the study of adsorption in HSE06+D4 (starting from r²SCAN+rVV10's structures) predicts that orthorhombic zinc antimony nitride (100) [Imm2] has an adsorption energy of S by HSE06+D4 of 0.01 eV.

the study of adsorption in HSE06+D4 (starting from r²SCAN's structures) gives cubic tricopper arsenide (110) an adsorption energy of S by HSE06+D4 of -0.65 eV.

the study of adsorption in HSE06+D4 (starting from r²SCAN's structures) gives triclinic Pt8Ge5As3Se8 (001) [P1] an adsorption energy of S by HSE06+D4 of -0.52 eV.